Calculated properties

Within ωB97M-V//ωB97X-D3(BJ), gaseous SnF4(AsH3) (name: (arsine)tetrafluorotin) is found to have a Sn 5s contribution to the orbital occupied by the extra electron in the fragmented anion of 43 %, a F 2p contribution to the orbital occupied by the extra electron in the fragmented anion of 32 %, a Sn 5p contribution to the orbital occupied by the extra electron in the fragmented anion of 17 %, a fraction of the fragmented anion's excess-electron orbital lying outside the occupied free-atom shells of 6 % and a r.m.s. radius of the captured electron's orbital in the anion after dissociation of 1.8 Å.